With r²SCAN+rVV10, we obtain for Cs2Hg3Ti2S8 in P-1 a conduction-band effective mass of 1.72 m_0.